{"formula": "a 4-atom Co cluster on bare TiN(111), ending in Ti", "case": "unreacted with the surface", "xc": "RPBE", "remark": "the same calculation in r2SCAN+rVV10 missed its lab check; the slab's magnetism may be an artefact; its magnetic state differs between methods", "energy of the heaped or upright form less the flat-lying form [eV]": 1.45}
{"formula": "a 6-atom Rh cluster on a free monolayer of MoS2, with one top S in 16 missing", "case": "unreacted with the surface", "xc": "rev-vdW-DF2", "remark": "the same calculation in r2SCAN+rVV10 missed its lab check; rests on an intact structure that is metastable against reacting with the surface; the program warned about an electronic state", "energy of the heaped or upright form less the flat-lying form [eV]": -0.58}
{"formula": "Ir_4 cluster on monolayer WS2", "case": "unreacted adsorbed state", "xc": "HSE06+D3(BJ)//r2SCAN+rVV10", "remark": "the same calculation in r2SCAN+rVV10 missed its lab check", "energy of the heaped or upright form less the flat-lying form [eV]": -0.67}
{"formula": "Ag_5 cluster adsorbed on Ru(0001)", "case": "unreacted adsorbed state", "xc": "r2SCAN+rVV10", "remark": "this method missed its lab check; the program warned about an electronic state", "energy of the heaped or upright form less the flat-lying form [eV]": 0.73}